Computed values

* Sn4GaMg3Sr2 [P-4m2, no. 115], neutral boron interstitial (B_{i}), 30-atom cell: HSE06 density of states within about 0.4 eV of the Fermi level 0.234 states/eV per atom
* Al3Cu3Ti2 [Pmmm, no. 47], substitutional indium on the aluminum site (In_{Al}) (site 2 of 3), 1 in 12: PBEsol density of states within about 0.4 eV of the Fermi level 0.731 states/eV per atom
* WPdP2 [P6_3/mmc, no. 194], substitutional arsenic on the phosphorus site (As_{P}), 1 in 16: r2SCAN density of states within about 0.4 eV of the Fermi level 0.270 states/eV per atom
* Os2LaB2 [Fddd, no. 70], neutral boron vacancy defect (Vac_{B}), 30-atom cell: r2SCAN density of states within about 0.4 eV of the Fermi level 0.451 states/eV per atom